Calculations on Cu2In5GaP4S4 (space group I-42m) with DFT (PBEsol) yield an enthalpy of formation of -0.37 eV/atom. Calculations on SbB3N2P2 (space group P3m1) with hybrid DFT (HSE06) (remark: doubtful: it includes the strain energy of another functional's geometry) yield an enthalpy of formation of -0.01 eV/atom. Calculations on Cu8Co (space group I4/mmm) with PET-OMat-S (machine-learned potential) yield an enthalpy of formation of 0.09 eV/atom. With DFT (r2SCAN), we obtain for PbSeS (space group P2/m) an enthalpy of formation of -0.36 eV/atom. Calculations on Sr2RhH5 (space group I4mm) with DFT (PBEsol) yield an enthalpy of formation of -0.62 eV/atom. Calculations on MnFe4PdPt2 (space group Pmmm) with DFT (PBEsol) yield an enthalpy of formation of -0.03 eV/atom. Calculations on Mn2B2Sn (space group Cmmm) with RPA@PBEsol (remark: doubtful: it includes the strain energy of another functional's geometry) yield an enthalpy of formation of -0.04 eV/atom. With DFT (PBEsol), we obtain for Zn3Cu3S5Se (space group P1) an enthalpy of formation of -0.44 eV/atom. Calculations on MnGaSbS (space group R3m) with PET-OMat-S (machine-learned potential) (remark: not the ground state) yield an enthalpy of formation of -0.26 eV/atom. Calculations on Na2HgBr4 (space group Cmmm) with hybrid DFT (HSE06) (remark: doubtful: it includes the strain energy of another functional's geometry) yield an enthalpy of formation of -1.25 eV/atom. With OFR2, we obtain for ReWTe4 (space group P-3m1) (remark: doubtful: it includes the strain energy of another functional's geometry) an enthalpy of formation of 0.03 eV/atom. With TM, we obtain for WTi2Se6 (space group P-31m) an enthalpy of formation of -0.70 eV/atom. Calculations on HNiS2 (space group Pmn2_1) with RPA@r2SCAN yield an enthalpy of formation of -0.31 eV/atom. Calculations on Ru2PdNi3GeSi2 (space group Amm2) (Amm2 order with 33% unlike pairs) with DFT (r2SCAN) yield an enthalpy of formation of -0.46 eV/atom. With PBEsol+D3, we obtain for BaCaCd4As4 (space group Cmmm) an enthalpy of formation of -0.50 eV/atom. With DFT (r2SCAN), we obtain for Gd2PtAl4Si2 (space group I4/mmm) (remark: doubtful: it includes the strain energy of another functional's geometry) an enthalpy of formation of -0.78 eV/atom. With MACE-MPA-0 (machine-learned potential), we obtain for Mg5OSe4 (space group Immm) an enthalpy of formation of -1.36 eV/atom. With LAK, we obtain for MgIrLi2 (space group I4/mmm) (remark: doubtful: it includes the strain energy of another functional's geometry) an enthalpy of formation of -0.15 eV/atom. Calculations on Hf5Bi2N3 (space group R-3m) with DFT (PBEsol) yield an enthalpy of formation of -1.13 eV/atom. With TM, we obtain for Cs2NaNbOF5 (space group I4mm) (remark: doubtful: it includes the strain energy of another functional's geometry) an enthalpy of formation of -2.90 eV/atom. With DFT (r2SCAN), we obtain for Sc3Al2N5 (space group I-4m2) an enthalpy of formation of -1.72 eV/atom. With hybrid DFT (HSE06), we obtain for BaPbSc4O8 (space group F-43m) an enthalpy of formation of -3.16 eV/atom. Calculations on Cu2Cd2PSb (space group R3m) with PET-OMat-S (machine-learned potential) yield an enthalpy of formation of 0.13 eV/atom. With MACE-MPA-0 (machine-learned potential), we obtain for Cu4PtNi (space group Pm) an enthalpy of formation of -0.06 eV/atom. With DFT (PBEsol), we obtain for RhIrNi2Al4 (space group Pmm2) an enthalpy of formation of -0.83 eV/atom. Calculations on Ga2Al3NP4 (space group R3m) with hybrid DFT (HSE06) (remark: doubtful: it includes the strain energy of another functional's geometry) yield an enthalpy of formation of -0.58 eV/atom. Calculations on CuNiO2 (space group R-3m) with MS0 (remark: doubtful: it includes the strain energy of another functional's geometry) yield an enthalpy of formation of -0.98 eV/atom. With MACE-MPA-0 (machine-learned potential), we obtain for Zr4Pd3Au (space group Pm) an enthalpy of formation of -0.60 eV/atom. With r2SCAN-L, we obtain for L12 Cu3Ag (space group Pm-3m) an enthalpy of formation of 0.10 eV/atom. Calculations on CsK2Cl3 (space group P-3m1) with AM05 yield an enthalpy of formation of -1.91 eV/atom. Calculations on UPtSb (space group P6_3/mmc) with hybrid DFT (HSE06) (remark: doubtful: it includes the strain energy of another functional's geometry) yield an enthalpy of formation of -0.82 eV/atom. With WC, we obtain for AlIn2GaN4 (space group I-4) (remark: doubtful: it includes the strain energy of another functional's geometry) an enthalpy of formation of -0.46 eV/atom.